r2SCAN meta-GGA predicts that a single calcium impurity atom in trigonal discandium carbide (Sc2C) [P-3m1, trigonal] has a heat of solution of Ca on Sc's site of 1.20 eV, a heat of solution of Ca on Sc's site at saturation of 1.20 eV, a change of volume by one atom of Ca on Sc's site of 7.8 Å³ and a binding energy of Ca on Sc's site with a vacancy of 0.38 eV.